1. monoclinic Ti4Mo3 (space group Cm), external pressure of 5 GPa: r²SCAN longest distance from Mo to its first shell of neighbours 3.312 Å, change in volume -2.928 %
2. β′-MoO3 (space group P21/c), at 4.5 GPa: r²SCAN longest distance from Mo to its first shell of neighbours 2.178 Å, change in volume -9.593 %